Computed values

r2SCAN+rVV10 predicts that a surface Al atom (bonded to 3 O, and to Cl of the adsorbate; 0.5 Å above the adsorbate-free surface's top heavy atom) beside reacted GeCl4 (split into Cl3Ge (on Al and O) and Cl (on Al)) on bare, unpassivated (0001) surface of the α polymorph of Al$_2$O$_3$ (adsorbed at a surface density of 0.73 × 10¹⁴ per cm²) (remark: other products may be lower) has a smallest bond length d(Al–O) of 1.75 Å, a longest Al-O bond distance of 1.78 Å and a surface–adsorbate Al–Cl bond length of 2.14 Å. RPBE//rev-vdW-DF2 gives NO adlayer/HfSi(210) (Si-terminated, b < c < a) (surface cell area 1.07 nm²) (remark: not checked against measurements; at best metastable in rev-vdW-DF2; lies above a mixture of thinner and denser layers in rev-vdW-DF2) a mean adsorption energy per adsorbate at 6.5 per nm² (negative values mean binding) of -1.84 eV. r2SCAN+rVV10 predicts that initially bare monoclinic HfO2(-111), after adsorbing 0.8 HBr per nm² (1.31 nm² cell) has an average Bader charge, before surface modification, on surface Hf atoms that receive 1 added Br of 2.69 e, a Q$_{Bader}$ (mean, after modification) of surface Hf bonded to 1 added Br of 2.67 e, a mean interatomic distance, prior to modification, along the Hf–O back bonds that stay intact, for surface Hf binding 1 added Br of 2.098 Å and an average length of the unbroken Hf–O back bonds after surface modification, for surface Hf atoms with 1 added Br attached of 2.150 Å. ωB97M-V//ωB97X-D3(BJ) gives gaseous GaH3(NMe3) (name: trihydrido(trimethylamine)gallium) an energy change of the cation on relaxation from the neutral geometry of -1.03 eV. optB88-vdW//r2SCAN+rVV10 predicts that Mo(CO)6 adsorbed on a full inhibitor layer of 2,2,6,6-tetramethyl-3,5-heptanedione (enol) (bound by Hthd → C11H19O2* + ½ H2; 1.3 per nm²) on bare (110) face of molybdenum (1.54 nm² supercell) (remark: not checked against measurements; it binds more strongly between the inhibitors) has an energy change on adsorption of the intact molecule (negative if bound) of -0.59 eV. binary-encounter-Bethe (BEB) theory on Hartree-Fock orbitals with an ωB97M-V threshold gives gaseous RhBr(CO)2 (name: bromodicarbonylrhodium) (remark: not checked against measurements; Hartree-Fock's electronic state may differ from DFT's) an electron-impact ionisation rate coefficient for Maxwellian electrons at kT = 2 eV of 4.2e-16 m³/s, an electron-impact ionisation rate coefficient for Maxwellian electrons at kT = 3 eV of 3.1e-15 m³/s, an electron-impact ionisation rate coefficient for Maxwellian electrons at kT = 5 eV of 1.9e-14 m³/s and an electron-impact ionisation rate coefficient for Maxwellian electrons at kT = 10 eV of 9.4e-14 m³/s. r2SCAN+rVV10 gives a (001)-stacked superlattice of perovskite-structured SrTiO$_3$ and SrHfO$_3$ (1 and 1 cation planes in turn, stress-free, space group Pc, pseudocubic axes a ≤ b) (remark: not checked against measurements; its symmetry isn't settled) a unit cell parameter a of 3.987 Å, a lattice parameter b of 3.987 Å, a lattice parameter c of 4.002 Å, a V/f.u. of 63.62 Å^3, an average bond angle at anions shared by neighboring octahedra of 164.6 degrees and a maximum deviation of the cell angles from 90° of 0.1 degrees. DFT (r2SCAN) predicts that a self-trapped-hole peroxide center with net charge +2 in amorphous In-Ga mixed oxide ([In]:[Ga] = 1:5) (on atoms up to a few Å from a valence-band-edge O atom initially bound to Ga at 1.86 Å and to In at 2.03 and 2.13 Å, Fermi energy at the conduction band edge, with respect to the perfect film) (remark: a learned potential made the glass; not checked against measurements, and a related check on crystals missed; one site in one model) has an energy required to form the defect in charge state +2 of 3.31 eV.